## Ni4Mn3Fe (I4/mmm)
PBEsol results
remark: doubtful: the cell and its end members may not have kept one structure
NiFe–NiMn mixing energy (P4/mmm endmembers as reference): 42.07 meV/atom